vdW-DF-cx run on W2TiMoSe8 (Pmm2), neutral Se vacancy (next to 2 Ti and 1 W), 24-atom cell (remark: doubtful: the average over energy may be far from the value at the Fermi level itself, and can even change the other way) finished: DOS near E_F (about ±0.4 eV) = 0.174 states/eV per atom
HSE06 run on (010)-oriented HfZr3N2 surface (#38), film thickness 3.8 Å finished: DOS near E_F (about ±0.2 eV) = 0.653 states/eV per atom
PBEsol run on RuNi6Zn (P4/mmm) finished: lattice parameter along the a axis = 3.530 Å, lattice parameter c = 7.060 Å, ρ_calc = 9.787 g/cm^3, mean NN distance = 2.487 Å, Ni–neighbour distance averaged over the 12 closest atoms = 2.496 Å
r2SCAN+rVV10 run on elemental silicon (Si) (#17), neutral interstitial H atom, 72 atoms per supercell finished: cell spin magnetic moment = 1 Bohr magnetons, maximum local spin moment = 0.155 Bohr magnetons
MACE-MPA-0 (machine-learned potential) run on NiPtAl4 (#123) finished: average volume per atom = 16.4 Å^3/atom
PBEsol run on Ca2Cu4GeAs3 (#115), neutral As monovacancy (5-fold site), 30 atoms per supercell finished: DOS near E_F (about ±0.4 eV) = 0.301 states/eV per atom
r2SCAN run on SrPdGe3 (#107) finished: DOS near E_F (about ±0.4 eV) = 0.319 states/eV per atom
PBEsol run on Pb3Cd4S5Se2 (P1), Al substituting for Pb (site 3 of 3), 1 in 6 finished: substitutional energy = -0.08 eV
PBEsol+DMFT run on MnCo6P4 (#187) finished: maximum PM-phase persistent d-shell moment = 3.508 Bohr magnetons, largest instantaneous d-shell moment m_inst = 3.664 Bohr magnetons
r2SCAN run on Ag2GeS2Se (Cmc21), (110) surface, 18.0 Å film finished: valence band maximum below the vacuum level = 5.84 eV
r2SCAN run on Tl3PO4 (P63), Ge substituting for P, 1 in 4 finished: computed largest energy gap near the Fermi level = 2.889 eV, computed E_LUMO − E_HOMO = 0.000 eV
HSE06 run on perovskite lanthanum indium oxide, Re incorporated on the In sublattice, Re doping level: 25% (remark: doubtful: two programs disagree under PBEsol) finished: maximum local spin moment = 1.224 Bohr magnetons
TASK run on K2HgCl4 (C2/m), (010) surface, 10.4 Å film finished: valence band maximum below the vacuum level = 7.45 eV
HISS run on HfTi5C3 (#12), neutral Ti monovacancy (site 3 of 4), 36 atoms per supercell finished: DOS near E_F (about ±0.4 eV) = 0.415 states/eV per atom
PBEsol run on Rh3NiGa2 (P4/mmm) finished: average volume per atom = 13.0 Å^3/atom
r2SCAN run on (11-20)-oriented CsO3Cl surface (#160), film thickness 12.7 Å finished: computed band-gap energy = 5.84 eV
WC run on NaAgGa2Se4 (#82) finished: electron band mass = 0.11 m0
PET-OMat-S (machine-learned potential) run on Mn2Al3Cd9 (#5) finished: heat of formation = 0.12 eV atom⁻¹
PBEsol run on (100)-oriented Nb4Pt surface (#12), film thickness 13.2 Å finished: surface energy σ = 3.32 J/m²
SOGGA run on Pb3Zr2TiO9 (P3m1), neutral O vacancy (next to 1 Ti), 30-atom cell, from the pure elements (remark: doubtful: it includes the strain energy of another functional's geometry) finished: formation enthalpy = 4.79 eV
PBEsol run on RbLuO2 (#194), neutral interstitial Li atom, supercell size: 32 atoms, reference: pure elements finished: formation enthalpy = 2.28 eV
r2SCAN run on Y3ZnAl2 (#123), Ga incorporated on the Al sublattice, 1 out of 8 finished: substitutional energy = -0.37 eV
r2SCAN-L run on Hf2Zr2SnSe10 (P-3m1), neutral Zr vacancy, 45-atom cell, from the pure elements (remark: doubtful: it includes the strain energy of another functional's geometry) finished: formation enthalpy = 7.58 eV
HSE06 run on CaMg3O4 (#47) finished: computed largest energy gap near the Fermi level = 5.752 eV, computed E_LUMO − E_HOMO = 5.752 eV